Simulation summary

Compound  Space group  Theory  Result
F5LiU  I4_1/a  r2SCAN+U  second-order elastic constant C16 -3.8 GPa
Ag2CdSe3SiTe  Cm  r2SCAN+rVV10  second-order elastic constant C44 18.2 GPa; second-order elastic constant C55 15.2 GPa; second-order elastic constant C66 8.4 GPa; second-order elastic constant C15 3.0 GPa; second-order elastic constant C25 3.5 GPa; second-order elastic constant C35 4.6 GPa
Ba3NbO9V2  Cm  r2SCAN+U  second-order elastic constant C44 96.9 GPa; second-order elastic constant C55 94.5 GPa; second-order elastic constant C66 105 GPa; second-order elastic constant C15 13.1 GPa; second-order elastic constant C25 -16.0 GPa; second-order elastic constant C35 -0.7 GPa
BaLaPd10  Pmmm  r2SCAN  second-order elastic constant C11 199 GPa; second-order elastic constant C12 96.3 GPa; second-order elastic constant C13 91.0 GPa; second-order elastic constant C22 168 GPa; second-order elastic constant C23 94.9 GPa; second-order elastic constant C33 168 GPa
La2O9Ti3  P2_1  r2SCAN  second-order elastic constant C46 -12.8 GPa
SiP  P-3m1  r2SCAN+rVV10  second-order elastic constant C11 182 GPa; second-order elastic constant C12 34.5 GPa; second-order elastic constant C13 11.9 GPa; second-order elastic constant C33 26.0 GPa; second-order elastic constant C44 7.4 GPa; second-order elastic constant C14 -4.5 GPa
Er2Se4Sr  Pnma  r2SCAN+rVV10  second-order elastic constant C11 90.9 GPa; second-order elastic constant C12 33.5 GPa; second-order elastic constant C13 37.9 GPa; second-order elastic constant C22 116 GPa; second-order elastic constant C23 41.7 GPa; second-order elastic constant C33 112 GPa
Hf3Mn8Sc  Cm  r2SCAN  second-order elastic constant C11 167 GPa; second-order elastic constant C12 25.7 GPa; second-order elastic constant C13 21.6 GPa; second-order elastic constant C22 225 GPa; second-order elastic constant C23 19.6 GPa; second-order elastic constant C33 188 GPa
ZnAu2(CN)8·8H2O  P-1  r2SCAN+rVV10  second-order elastic constant C44 11.9 GPa; second-order elastic constant C55 8.5 GPa; second-order elastic constant C66 5.9 GPa; second-order elastic constant C14 1.4 GPa; second-order elastic constant C15 3.2 GPa; second-order elastic constant C16 -0.1 GPa
Ba3Pt7Al2  R-3m  r2SCAN  second-order elastic constant C11 173 GPa; second-order elastic constant C12 74.3 GPa; second-order elastic constant C13 80.0 GPa; second-order elastic constant C33 173 GPa; second-order elastic constant C44 38.8 GPa; second-order elastic constant C14 7.5 GPa
C4H6ON2S2  P-1  r2SCAN+rVV10  second-order elastic constant C44 6.3 GPa; second-order elastic constant C55 6.0 GPa; second-order elastic constant C66 7.3 GPa; second-order elastic constant C14 -3.3 GPa; second-order elastic constant C15 6.5 GPa; second-order elastic constant C16 -6.5 GPa
V4O7F5  P1  r2SCAN+U  second-order elastic constant C45 7.5 GPa; second-order elastic constant C46 14.2 GPa; second-order elastic constant C56 5.5 GPa
Cu4Ga2ScTi  P4/mmm  r2SCAN  second-order elastic constant C11 233 GPa; second-order elastic constant C12 49.9 GPa; second-order elastic constant C13 117 GPa; second-order elastic constant C33 167 GPa; second-order elastic constant C44 89.8 GPa; second-order elastic constant C66 23.6 GPa
CaMg4O12V3  Cc  r2SCAN+U  second-order elastic constant C46 -1.8 GPa
CoTi4  I4/m  r2SCAN  second-order elastic constant C16 22.6 GPa
AuCrSe4  P2/m  r2SCAN  second-order elastic constant C11 73.8 GPa; second-order elastic constant C12 25.5 GPa; second-order elastic constant C13 16.3 GPa; second-order elastic constant C22 133 GPa; second-order elastic constant C23 29.4 GPa; second-order elastic constant C33 67.1 GPa
ScTi2  Cmcm  r2SCAN  second-order elastic constant C44 40.7 GPa; second-order elastic constant C55 48.1 GPa; second-order elastic constant C66 39.4 GPa
GaMgNi2  Fm-3m  r2SCAN  second-order elastic constant C11 156 GPa; second-order elastic constant C12 129 GPa; second-order elastic constant C44 97.0 GPa
MgGeF4  C2  r2SCAN+rVV10  second-order elastic constant C11 48.1 GPa; second-order elastic constant C12 7.7 GPa; second-order elastic constant C13 13.3 GPa; second-order elastic constant C22 68.5 GPa; second-order elastic constant C23 23.8 GPa; second-order elastic constant C33 53.4 GPa
N3ZnZr6  P2_1/m  r2SCAN  second-order elastic constant C11 257 GPa; second-order elastic constant C12 92.6 GPa; second-order elastic constant C13 89.3 GPa; second-order elastic constant C22 320 GPa; second-order elastic constant C23 83.3 GPa; second-order elastic constant C33 243 GPa
anticotunnite lithium oxide  -  r2SCAN  second-order elastic constant C11 203 GPa; second-order elastic constant C12 25.5 GPa; second-order elastic constant C13 45.1 GPa; second-order elastic constant C22 171 GPa; second-order elastic constant C23 29.6 GPa; second-order elastic constant C33 153 GPa
Ti3AsN  Cmcm  r2SCAN  second-order elastic constant C11 290 GPa; second-order elastic constant C12 133 GPa; second-order elastic constant C13 127 GPa; second-order elastic constant C22 235 GPa; second-order elastic constant C23 136 GPa; second-order elastic constant C33 378 GPa
Ag2AlF6Pd  P-1  r2SCAN  second-order elastic constant C45 5.2 GPa; second-order elastic constant C46 -11.3 GPa; second-order elastic constant C56 -3.7 GPa
Al8MgPt6  R-3  r2SCAN  second-order elastic constant C11 247 GPa; second-order elastic constant C12 106 GPa; second-order elastic constant C13 104 GPa; second-order elastic constant C33 295 GPa; second-order elastic constant C44 79.5 GPa; second-order elastic constant C14 -0.3 GPa